Crystal & Functional & Bond-breaking enthalpy at 298 K [kJ mol⁻¹] \\
\hline
gas-phase reaction Ge(SiCl3)Cl3 → GeCl3 + SiCl3 & r2SCAN-D4//PBE0-D3(BJ) & 257.4 \\